| Crystal | Space group | Theory | G-modulus [GPa] | Young's modulus E [GPa] |
|---|---|---|---|---|
| FeCoAs2 | P21/m | DFT (r2SCAN) | 86 | 212 |
| ZrAsTe | Immm, #71 | r2SCAN+rVV10 | 47 | 116 |
| AgAs3 | I-42d, #122 | r2SCAN+rVV10 | 20 | 54 |
| InSnTe | R-3m, #166 | DFT (r2SCAN) | 12 | 30 |
| BaWO3 | Pm-3m, #221 | DFT (r2SCAN) | 95.1 | 246 |
| Sr5Bi6NiO12Br6 | Amm2 | r2SCAN+rVV10 | 25 | 64 |
| Zr6MnRu3Ga2O2 | R-3m, #166 | DFT (r2SCAN) | 93 | 237 |
| SrLaVO4 | Cc, #9 | DFT (r2SCAN) | 77 | 196 |